Calculated properties

Measurements on unstrained ZnSe (wurtzite, P63mc) find a band gap of 2.8 eV. HSE06@PBE predicts that wurtzite ZnSe (space group P63mc) (uniaxial strain ∥ [0001]: +1.6%) has a calculated lowest direct bandgap of 2.052 eV.
HSE03 predicts that an isolated sheet of YLaGeI2 has a calculated lowest direct bandgap of 0.737 eV.